HISS predicts that a C dangling bond (backed by three Si, a C adatom over a second-layer C) with N in place of the C near the interface of SiO2 on the polar faces of 4H-SiC (a-SiO$_{2}$, 0.4 Å from interface 1 with the Si-terminated (0001) face of 4H-SiC) (remark: one site in one model; includes a wider rearrangement of the stack; the same calculation in HSE06 missed its lab check) has a thermodynamic charge-state transition energy (+1/0) measured from the valence band top of 4H-SiC of 1.63 eV and a thermodynamic charge-state transition energy (0/-1) measured from the valence band top of 4H-SiC of 2.39 eV.